Simulation summary

We ran rev-vdW-DF2 on the reaction SiH3CH3* → SiH2CH3* + H* on Si-terminated tetragonal MoSi2(112) precovered with 14.5 F per nm² (1.24 nm² cell) (remark: not checked against measurements; the surface itself rearranges; the layer has a lower arrangement that the search missed; may include a further rebuilding of the surface) and found that its ΔE_rxn (species adsorbed separately) is 0.01 eV.